Simulation summary

Compound	Space group	System	Functional	E_vac − EF [eV]
PtBiSb (platinum bismuth antimonide)	P213, #198	(110) facet	r2SCAN	4.42
intermetallic TiIn	P4/mmm, #123	(101) facet	r2SCAN	4.28
Ta3Ga2N (tantalum gallium nitride)	P4132, #213	(310) facet	r2SCAN+rVV10	4.24
intermetallic Ta6ReAu	Pm-3, #200	(211) facet	r2SCAN+rVV10	4.16
Cs(NO3)2	C2/c	(20-1) surface	r2SCAN	6.89
intermetallic HoAu3	Pmmn, #59	(100) facet	r2SCAN	4.20
Si2Te	Cmcm, #63	(010) facet	r2SCAN+rVV10	4.13
intermetallic Rh3Cd2Sn	Cmmm, #65	(131) facet	r2SCAN	4.53
Lu3HgN (lutetium mercury nitride)	Pm-3m, #221	(210) facet	r2SCAN	3.12
intermetallic La3Pt4Al7	C2/m, #12	(001) facet	r2SCAN+rVV10	3.84
Zr2Sb2H	P-4m2	(001) surface	r2SCAN+rVV10	4.58
Fe10AlB3 (iron aluminum boride)	Fm-3m, #225	(111) facet	r2SCAN	4.06
NbMo4Si3 (niobium molybdenum silicide)	I4/mcm, #140	(111) facet	r2SCAN	4.26
CaAcIn	P63/mmc	(10-13) surface	PBEsol	3.02
Zr3AgN (zirconium silver nitride)	Cmcm, #63	(130) facet	r2SCAN	3.69
InRu2O6 (indium ruthenium oxide)	P-3m1, #164	(0001) facet	r2SCAN	5.60
intermetallic TaNb6Ga	Pm-3, #200	(312) facet	r2SCAN	3.88
ScNbSi (scandium niobium silicide)	P4/nmm, #129	(001) facet	r2SCAN	2.71
intermetallic Ta4Nb4Ru	C2/m, #12	(010) facet	r2SCAN	4.57
Ag2P3O9	P63/mcm, #193	(10-10) facet	r2SCAN	6.67
intermetallic Mg2Cu	Fddd, #70	(112) facet	r2SCAN	3.78
intermetallic Nb8Rh	R-3, #148	(3-1-21) facet	r2SCAN	3.70
Hf2TiN3	I4/mmm	(001) surface	r2SCAN	2.15
intermetallic MnNiAl2	P4/mmm, #123	(110) facet	r2SCAN	4.59
Y5Pb4	Cmce	(010) surface	r2SCAN	3.17
Rh2Zn2B (rhodium zinc boride)	Cmcm, #63	(010) facet	r2SCAN	3.81
intermetallic YPt2Zn3	P6/mmm, #191	(20-21) facet	r2SCAN	3.92
trichromium dicarbide (Cr3C2)	Pnma, #62	(100) facet, ISPIN = 1	PBEsol	4.08
intermetallic Mg4Ag2Ga5	P2/m, #10	(10-2) facet	r2SCAN	4.26
DyRhSi (dysprosium rhodium silicide)	Pnma, #62	(101) facet	r2SCAN	2.91
intermetallic K3Au4	Immm, #71	(121) facet	r2SCAN	3.03
Hg4Ti8CN3	P-3m1, #164	(10-10) facet	r2SCAN	4.01